First-principles data

Au_6 cluster on the clean TiC(100) surface, unreacted with the surface / GGA-PBEsol (remark: the same calculation in r2SCAN+rVV10 missed its lab check) / energy of the heaped or upright form less the flat-lying form: -0.64 eV
polar orthorhombic (Pca21) ZrO2 with Al on 9.38% of the cation sites and V on 9.38% of the cation sites, stress-free, one quasi-random Zr26Al3V3O64 cell, single domain, axis 1 the long one and 3 along the polarization as counted from fluorite / GGA-PBEsol (remark: not checked against measurements) / piezoelectric modulus e31: -1.46 C/m2 / piezoelectric modulus e32: -1.26 C/m2 / piezoelectric modulus e15: -0.15 C/m2 / piezoelectric modulus e24: 0.78 C/m2
amorphous multicomponent oxide with In, Ga and Zn cations in a mole ratio of 1:3:2, Ga atom (bonded to 4 O; 3.38 Å from the defect) at an O vacancy (charge +2; the missing O was bonded to 1 Ga and 2 Zn; nearest metals Zn at 2.4 Å, Zn at 2.6 Å, Ga at 2.8 Å, Ga at 3.4 Å and Ga at 3.4 Å) / HSE06 on r²SCAN geometries (remark: such values missed their lab check; a learned potential made the glass) / gallium-71 quadrupolar coupling C_Q: 10.2 MHz
amorphous form of InGaZnO4, Zn atom (bonded to 5 O at 1.96 to 2.45 Å), pristine structure from quench run 6 / LAK on r²SCAN geometries (remark: such values missed their lab check; a learned potential made the glass) / ⁶⁷Zn quadrupolar coupling constant C_Q: 25.1 MHz
elemental silicon, beryllium on a lattice site, lowest formation energy configuration for each q / DD-r²SCAN / charge-state transition level (−2/−1) referenced to the VBM: 0.43 eV / pressure derivative of the (-1/-2) level position above the valence-band maximum: -5 meV/GPa / d[EC − ε(-1/-2)]/dP: -12 meV/GPa
amorphous SiO2 with 4.1 OH per nm², chlorotrimethylsilane adsorbed, 1.45 nm² cell, gas at 10 Pa / transition-state theory on ωB97M-V//r²SCAN+rVV10 (remark: not checked against measurements; one patch of a glass that a learned potential made; the slab has a lower form) / log10 of the equilibrium site occupancy (fraction of sites) by the intact molecule at 250 °C, neglecting reactions: -4.6
Pt3Al in Pm-3m, r2SCAN structure / r²SCAN + spin-orbit coupling + Boltzmann transport with a constant mean free path (remark: not checked against measurements; the lattice has imaginary phonons at 295 K in one or more functionals) / transverse orbital magnetoresistance Δρ/ρ at Bλ = 100 T nm (averaged over three axes): 0.62 % / transverse orbital magnetoresistance Δρ/ρ at Bλ = 1000 T nm (averaged over three axes): 29 % / longitudinal orbital MR (three-axis average, field × mean free path = 100 T nm): 0.40 % / longitudinal orbital MR (three-axis average, field × mean free path = 1000 T nm): 18 %
hydroxylated MgO(111), with 13.1 bridging OH per nm², reaction O-H* + Hf(NMe2)4 → O-Hf(NMe2)3* + HNMe2 (first ligand exchange), 0.91 nm² cell / r²SCAN+rVV10 / change in zero-point energy on adsorption, before reaction: -0.01 eV / zero-point energy correction to the reaction energy from the separated reactants to the separated products: 0.05 eV
polar orthorhombic (Pca21) Hf0.25Zr0.75O2 with Gd on 12.5% of the cation sites and compensating vacancies on 3.12% of the O sites, stress-free, one quasi-random Zr21Hf7Gd4O62 cell, single domain, axis 1 the long one and 3 along the polarization as counted from fluorite / r²SCAN (remark: not checked against measurements; the polar phase is strongly distorted; a more distorted form of the stress-free polar phase is lower; linear only in small strains; functionals disagree widely) / clamped-film piezoelectric coefficient d33,f along c: -2.32 pm/V
gas-phase reaction IrCp(chd) → IrCp + chd, chd: 1,3-cyclohexadiene / a collision-limit estimate on PBE0-D3(BJ) (remark: not checked against measurements) / log10 of an upper bound on the high-pressure rate constant in s⁻¹ at 200 °C: -30.6 / log10 of an upper bound on the high-pressure rate constant in s⁻¹ at 300 °C: -21.7 / log10 of an upper bound on the high-pressure rate constant in s⁻¹ at 400 °C: -15.4
Pd2Si in P-62m / r²SCAN / length of lattice vector a: 6.475 angstrom / c: 3.509 angstrom [lab value: a = 6.528, c = 3.437 Å (Fe2P type (C22), Si-rich limit)]
reaction Ir(Me-amd)* → Ir* + Me-amd* on Si-terminated IrSi(011) (axes b < a < c), Me-amd: N,N'-dimethylacetamidinate / RPBE//rev-vdW-DF2 (remark: this method puts whole depositions too far uphill) / ΔE_rxn (species adsorbed separately): 0.21 eV
amorphous gallium zinc oxide with an atomic Ga:Zn ratio of 2:1, Ga atom (bonded to 4 O; 3.79 Å from the defect) at an O vacancy (charge +2; the missing O was bonded to 2 Ga and 1 Zn; nearest metals Zn at 2.6 Å, Ga at 2.9 Å, Ga at 3.0 Å, Ga at 3.1 Å and Ga at 3.2 Å) / HSE06 on r²SCAN geometries (remark: such values missed their lab check; a learned potential made the glass) / gallium-71 quadrupolar coupling C_Q: -16.9 MHz
one Ni atom on free-standing pristine monolayer 1H-MoS2, at 4% biaxial tension, where it lands, in a periodic sheet of 81 atoms / r²SCAN+rVV10 / energy of the highest occupied state referenced to the atom-side vacuum level: -5.66 eV / E_LUMO vs. vacuum level on the side with the atom: -4.85 eV
pristine α-Al2O3(0001), C atom (bonded to H, O and 2 C) of intact adsorbed iPrOH, adsorbed at an areal density of 0.73/nm² / r²SCAN ΔSCF on r²SCAN+rVV10 geometries / BE(C 1s) relative to E_vac of the surface prior to adsorption (single-line experimental calibration): 292.78 eV
rock salt scandium monoantimonide in Fm-3m, #225, structure optimized with r2SCAN / r²SCAN + Boltzmann transport with a constant relaxation time (remark: this method missed its lab check on Hall coefficients for a constant mean free path; without dispersion, so weakly bound layers or chains may lie too far apart; the mean Hall coefficient's sign depends on the scattering that is assumed) / initial slope dρ_H/dB of the ordinary Hall resistivity at 295 K (negative if electron-like): 7.35 ×10⁻¹⁰ m³/C